Calculated properties

crystal & symmetry & functional & result \\
\hline
Sc8Ni2Ir & C2/m, No. 12 & DFT (r2SCAN) & ħω_p (intraband, unscreened) 1.83 eV; lowest bare plasma energy over all polarisations 1.34 eV; position of the lowest plasmon resonance 13.19 eV; percentage of solar radiation absorbed by an opaque slab 49 %; VLT (10 nm film) 28 %; hyperbolic spectral bandwidth Δ(ħω) 0.00 eV \\
KNaNpCl6 & P-31c & r2SCAN+U & fully spin-polarised energy range at the top of the valence band 0.64 eV; absolute difference between majority- and minority-spin CBM energies 0.65 eV \\
CaMg2Cu2Si2 & R-3m, No. 166 & DFT (r2SCAN) & E_f -0.33 eV per atom \\
RbPb2NpCl8 & Pmmm & r2SCAN+rVV10 & volume magnetization μ_0M 0.14 T \\
Na2AgSb & Cmcm, No. 63 & r2SCAN+rVV10 & computed band gap 0.83 eV \\
BaMgZnGa & R3m, No. 160 & DFT (r2SCAN) & interband imaginary permittivity ε″ at 3 eV 8.8; interband imaginary permittivity ε″ at 5 eV 4.1 \\
Li2Pt3B & P4332 & DFT (r2SCAN) & interband imaginary permittivity ε″ at 3 eV 10; interband imaginary permittivity ε″ at 5 eV 4.7 \\
VFeGaC & P-3m1, No. 164 & DFT (r2SCAN) & PDOS(E_F) of vanadium 3d orbitals per eV per atom of V 0.88; PDOS(E_F) of iron 3d orbitals per eV per atom of Fe 0.52; PDOS(E_F) of gallium 4s orbitals per eV per atom of Ga 0.013; PDOS(E_F) of gallium 4p orbitals per eV per atom of Ga 0.092; PDOS(E_F) of carbon 2p orbitals per eV per atom of C 0.057 \\
K2SeBr6 & P4/mnc, No. 128 & DFT (r2SCAN) & electronic band gap at the r2SCAN level without SOC 2.02 eV \\
hexagonal TmH3 & P-3c1, No. 165 & DFT (r2SCAN) & K_0 90 GPa \\
MnRhAs & P-62m, No. 189 & DFT (r2SCAN) & reflectance (λ = 450 nm) 49 %; reflectance (λ = 550 nm) 48 %; reflectance (λ = 633 nm) 47 %; reflectance (λ = 650 nm) 46 % \\
KGdMo2O8 & P-1, No. 2 & DFT (r2SCAN) & site-averaged Gd spin moment (incl. induced contributions) 7 Bohr magnetons \\
C15H18Cl2O3 & P-1, No. 2 & r2SCAN+rVV10 shifted to the HSE06 gap & refractive index n (λ → ∞) 1.68; clamped-ion dielectric permittivity ε(∞) 2.83; 589 nm refractive index 1.71; double refraction at long wavelengths 0.177; Δn(589 nm) 0.196; V_d 36 \\
Y6RhAl2 & P-62m, No. 189 & DFT (r2SCAN) & interband imaginary permittivity ε″ at 0.5 eV 47; interband imaginary permittivity ε″ at 0.75 eV 38; interband imaginary permittivity ε″ at 1 eV 32; interband imaginary permittivity ε″ at 1.25 eV 23; interband imaginary permittivity ε″ at 1.5 eV 18; interband imaginary permittivity ε″ at 2 eV 13 \\
SrPtP2O7 & Imma, No. 74 & DFT (r2SCAN) & closest P–O contact distance 1.48 Å; closest Pt–O contact distance 2.04 Å; closest Sr–O contact distance 2.46 Å \\
LaAuZn & Pnma & DFT (r2SCAN) & mean Bader atomic volume of lanthanum 22.4 Å³; mean Bader atomic volume of gold 28.3 Å³; mean Bader atomic volume of zinc 17.7 Å³ \\
Hf3Pd4As4 & Pm & DFT (r2SCAN) & n(Hf 5d) per atom summed over filled states 3.0; mean energy of the filled hafnium 5d states measured from the Fermi level -3.27 eV; n(Pd 4d) per atom summed over filled states 9.2; mean energy of the filled palladium 4d states measured from the Fermi level -3.78 eV; n(As 4s) per atom summed over filled states 1.5; mean energy of the filled arsenic 4s states measured from the Fermi level -12.12 eV \\
Ag8Au2Zn3 & P-1 & DFT (r2SCAN) & density of states at the Fermi level with spin-orbit coupling 0.28 per eV per atom \\
Y5In2Ga & Pbam & DFT (r2SCAN) & E_f -0.54 eV per atom \\
AlNbO4 & P2/c, No. 13 & DFT (r2SCAN) & Pugh's ratio B/G 2.31; longitudinal elastic wave velocity (v_l) 8.24 km/s; v_t 4.32 km/s; mean sound velocity v_m 4.83 km/s; Debye characteristic temperature 667 K; κ_ph,min 2.0 W m-1 K-1 \\
inverse perovskite Sr3SbN & - & r2SCAN+rVV10 & E_f -1.17 eV per atom \\
Fr3TcO3 & P21/m, No. 11 & r2SCAN+rVV10 & computed minimum direct band gap 1.45 eV; computed band gap with SOC 1.38 eV \\
Li2PbMoCl8 & P-1 & hybrid DFT (HSE06) & maximum magnitude of the atomic-sphere moment μ(Mo) 1.38 Bohr magnetons \\
MgZnO2 & Pmc21 & DFT (r2SCAN) & G 46.1 GPa; Young's modulus (Y) 124 GPa; Poisson's ratio (μ) 0.35; density 4.28 g cm⁻³; incompressibility K 136 GPa; A^U 0.01 \\
Hf4NiAuP2 & Pm & DFT (r2SCAN) & interband imaginary permittivity ε″ at 0.5 eV 53; interband imaginary permittivity ε″ at 0.75 eV 38; interband imaginary permittivity ε″ at 1 eV 34; interband imaginary permittivity ε″ at 1.25 eV 24; interband imaginary permittivity ε″ at 1.5 eV 16; interband imaginary permittivity ε″ at 2 eV 14 \\
C17H15N3OS & P-1, No. 2 & r2SCAN+rVV10 & energy separation between the two highest valence bands 0.00 eV \\
Na4Ru(NO2)6·H2O & C2/c, No. 15 & hybrid DFT (HSE06) & computed minimum direct band gap 3.92 eV; computed band gap with SOC 3.89 eV \\
C14H11N3O5 & P-1 & hybrid DFT (HSE06) & computed minimum direct band gap 2.92 eV; computed band gap with SOC 2.85 eV \\
Tl3Pb4 & I4/mmm, No. 139 & DFT (r2SCAN) & interband imaginary permittivity ε″ at 0.5 eV 85; interband imaginary permittivity ε″ at 0.75 eV 54; interband imaginary permittivity ε″ at 1 eV 42; interband imaginary permittivity ε″ at 1.25 eV 27; interband imaginary permittivity ε″ at 1.5 eV 26; interband imaginary permittivity ε″ at 2 eV 27 \\
CeEuOS2 & P4/nmm, No. 129 & DFT (r2SCAN) & volume magnetization μ_0M 0.75 T; spin polarization at the Fermi level 100 % \\
Zr2GaC & R3m, No. 160 & DFT (r2SCAN) & ħω_p (intraband, unscreened) 3.92 eV; lowest bare plasma energy over all polarisations 1.81 eV; position of the lowest plasmon resonance 16.44 eV; percentage of solar radiation absorbed by an opaque slab 49 %; VLT (10 nm film) 33 %; hyperbolic spectral bandwidth Δ(ħω) 0.08 eV \\
KCoPO4·H2O & Pc, No. 7 & r2SCAN+U & ⟨q_Bader⟩(K) 0.88 e; ⟨q_Bader⟩(Co) 1.46 e; ⟨q_Bader⟩(H) 0.63 e; ⟨q_Bader⟩(P) 3.85 e; ⟨q_Bader⟩(O) -1.49 e \\